{"compound": "BaAg2AuZn", "space_group": "Imm2", "method": "r2SCAN", "partial DOS of Ba 5d states at E_F per eV and Ba atom": 0.82, "partial DOS of Ag 4d states at E_F per eV and Ag atom": 0.036, "partial DOS of Au 5d states at E_F per eV and Au atom": 0.060, "partial DOS of Zn 3d states at E_F per eV and Zn atom": 0.005}
{"compound": "cubic cesium tin chloride Cs3Sn4Cl12", "space_group": "Im-3m, no. 229", "method": "r2SCAN+rVV10", "partial DOS of Sn 5s states at E_F per eV and Sn atom": 0.22, "partial DOS of Sn 5p states at E_F per eV and Sn atom": 0.067, "partial DOS of Cl 3p states at E_F per eV and Cl atom": 0.089}
{"compound": "monoclinic iron selenide Fe2Se3", "space_group": "C2/m, no. 12", "method": "r2SCAN", "partial DOS of Fe 3d states at E_F per eV and Fe atom": 0.29, "partial DOS of Se 4p states at E_F per eV and Se atom": 0.14}
{"compound": "TiNi3Ga2", "space_group": "P-3m1", "method": "r2SCAN", "partial DOS of Ti 3d states at E_F per eV and Ti atom": 1.05, "partial DOS of Ni 3d states at E_F per eV and Ni atom": 0.57, "partial DOS of Ga 4s states at E_F per eV and Ga atom": 0.034, "partial DOS of Ga 4p states at E_F per eV and Ga atom": 0.27}
{"compound": "Sr2GeSbAs", "space_group": "P21/m", "method": "r2SCAN+rVV10", "partial DOS of As 4p states at E_F per eV and As atom": 0.11}
{"compound": "Ni4CuAl3", "space_group": "P4/mmm", "method": "r2SCAN", "partial DOS of Ni 3d states at E_F per eV and Ni atom": 0.56, "partial DOS of Cu 3d states at E_F per eV and Cu atom": 0.11, "partial DOS of Al 3p states at E_F per eV and Al atom": 0.25}
{"compound": "tetragonal intermetallic Sc5Ru4Ga", "space_group": "P4/mmm, no. 123", "method": "r2SCAN", "partial DOS of Sc 3d states at E_F per eV and Sc atom": 0.45, "partial DOS of Ru 4d states at E_F per eV and Ru atom": 0.42, "partial DOS of Ga 4s states at E_F per eV and Ga atom": 0.032, "partial DOS of Ga 4p states at E_F per eV and Ga atom": 0.43}
{"compound": "hexagonal intermetallic HfPtAl", "space_group": "P-62c, no. 190", "method": "r2SCAN", "partial DOS of Hf 5d states at E_F per eV and Hf atom": 0.90, "partial DOS of Pt 5d states at E_F per eV and Pt atom": 0.22, "partial DOS of Al 3p states at E_F per eV and Al atom": 0.33}
{"compound": "tetragonal hafnium tantalum nitride HfTa2N", "space_group": "P4/nmm, no. 129", "method": "r2SCAN", "partial DOS of Hf 5d states at E_F per eV and Hf atom": 0.48, "partial DOS of Ta 5d states at E_F per eV and Ta atom": 0.75, "partial DOS of N 2p states at E_F per eV and N atom": 0.073}
{"compound": "Rb3U3SnSe8", "space_group": "R-3m", "method": "r2SCAN+rVV10", "partial DOS of U 6d states at E_F per eV and U atom": 0.15, "partial DOS of U 5f states at E_F per eV and U atom": 1.12, "partial DOS of Sn 5s states at E_F per eV and Sn atom": 0.011, "partial DOS of Sn 5p states at E_F per eV and Sn atom": 0.003, "partial DOS of Se 4p states at E_F per eV and Se atom": 0.055}
{"compound": "tetragonal intermetallic Ti2TaPd9", "space_group": "P4/mmm, no. 123", "method": "r2SCAN", "partial DOS of Ti 3d states at E_F per eV and Ti atom": 2.14, "partial DOS of Ta 5d states at E_F per eV and Ta atom": 1.18, "partial DOS of Pd 4d states at E_F per eV and Pd atom": 0.16}
{"compound": "V2Mo4Ge3C3", "space_group": "C2/c", "method": "r2SCAN", "partial DOS of V 3d states at E_F per eV and V atom": 1.01, "partial DOS of Mo 4d states at E_F per eV and Mo atom": 0.79, "partial DOS of Ge 4s states at E_F per eV and Ge atom": 0.038, "partial DOS of Ge 4p states at E_F per eV and Ge atom": 0.22, "partial DOS of C 2p states at E_F per eV and C atom": 0.095}